DFT results

Zr$_{3}$Mo [P4/nmm] by HSE06 → volume 21 Å³/atom
Ti$_{2}$Ru$_{3}$P$_{2}$ [R3m] by HSE06 → formation energy -1.0 eV/atom